Calculated properties

## BaMg$_2$La (Fm-3m)
PBEsol results
lowest Γ-point phonon frequency excluding acoustic modes (imaginary reported as negative): 92.41 cm^-1

## U2Hf (P6/mmm)
LDA+SOC results
lowest Γ-point phonon frequency excluding acoustic modes (imaginary reported as negative): 101.8 cm^-1